Simulation summary

Calculations on In$_{5}$AlAs$_{2}$Sb$_{4}$ (#25) with HSE06 yield a DOS near E$_{F}$ (about ±0.4 eV) of 0.350 states/eV per atom.

With GAM, we obtain for a neutral native Cr interstitial in Ta$_{4}$Cr$_{2}$C$_{3}$ (#156) (36-atom cell) a DOS near E$_{F}$ (about ±0.4 eV) of 0.511 states/eV per atom.

With optB88-vdW, we obtain for K substituting for Na in Na2LiAu3 (P63/mmc) (1 in 12) a DOS near E$_{F}$ (about ±0.4 eV) of 0.249 states/eV per atom.

Calculations on Hf substituting for Nb in Nb3In (Pm-3n) (1 in 24) with r²SCAN+SOC (remark: doubtful: the cells may differ in a second way, such as a distortion that only some of them made, so their differences needn't come from the stated change) yield a DOS near E$_{F}$ (about ±0.4 eV) of 1.136 states/eV per atom.

With PBEsol, we obtain for Pd$_{5}$Ag$_{2}$Au$_{2}$Sn$_{3}$ (#44) a DOS near E$_{F}$ (about ±0.4 eV) of 0.388 states/eV per atom, a modulus of rigidity (Hill average) of 26.28 GPa, a Young's modulus (Voigt–Reuss–Hill average) of 74.10 GPa, a Poisson's ratio ν$_{H}$ in the Hill approximation of 0.410, a longitudinal sound velocity v$_{l}$ (polycrystalline) of 3.737 km s⁻¹ and a S-wave velocity of the polycrystalline material of 1.461 km s⁻¹.

Calculations on substitutional Mo on the Nb site in η-carbide Nb$_{3}$Cr$_{3}$C (1 in 12) with HSE06 yield a DOS near E$_{F}$ (about ±0.4 eV) of 0.480 states/eV per atom.

With LDA+U, we obtain for S substituting for O in LaRu4Cu3O12 (Im-3) (1 in 24) a DOS near E$_{F}$ (about ±0.4 eV) of 0.785 states/eV per atom.

With TM, we obtain for a neutral vacant Pd site (site 1 of 4) in PtPd$_{9}$Au$_{2}$ (#123) (24-atom cell) a DOS near E$_{F}$ (about ±0.4 eV) of 1.404 states/eV per atom.

With r²SCAN, we obtain for Mn$_{4}$Fe$_{3}$CoAl$_{4}$ (#107) (remark: doubtful: the cell isn't fully relaxed) a DOS near E$_{F}$ (about ±0.4 eV) of 0.439 states/eV per atom, a spin polarization P close to the Fermi level of -16.04 %, a highest spin moment of any atom of 3.438 Bohr magnetons and a mixing energy relative to MnFeAl and MnCoAl in the P4/nmm structure of -88.85 meV/atom.

With mBEEF, we obtain for Mg$_{2}$La$_{3}$B (#10) (remark: doubtful: the average over energy may be far from the value at the Fermi level itself, and can even change the other way) a DOS near E$_{F}$ (about ±0.4 eV) of 0.877 states/eV per atom.

Calculations on Hf$_{2}$FeIr$_{2}$CoGa$_{2}$ (#115) with PBEsol yield a DOS near E$_{F}$ (about ±0.4 eV) of 0.422 states/eV per atom, a spin polarization P close to the Fermi level of -0.76 %, a modulus of rigidity (Hill average) of 75.31 GPa, a Young's modulus (Voigt–Reuss–Hill average) of 202.1 GPa, an elastic tensor component C$_{11}$ of 328.9 GPa and an elastic tensor component C$_{12}$ of 128.2 GPa.

Calculations on substitutional Gd on the Ta site in TaPd (#129) (1 in 16) with r²SCAN yield a DOS near E$_{F}$ (about ±0.4 eV) of 0.486 states/eV per atom, a spin polarization P close to the Fermi level of 0.05 %, a cell spin magnetic moment of 7.045 Bohr magnetons and a highest spin moment of any atom of 7.013 Bohr magnetons.